DFT results

compound; symmetry; method; result
anti-K2NiF4-type K4OBr2; -; r2SCAN+rVV10; formation energy from the elements -1.66 eV atom⁻¹
Mn4Co8GaSi3; R-3m, rhombohedral; PBEsol+DMFT at 600 K with a fixed double counting, paramagnetic; "band gap of the paramagnetic state from DMFT 0.0 eV; largest equal-time local moment along one axis in DMFT 3.51 μB; largest long-lived local moment along one axis in paramagnetic DMFT 3.31 μB"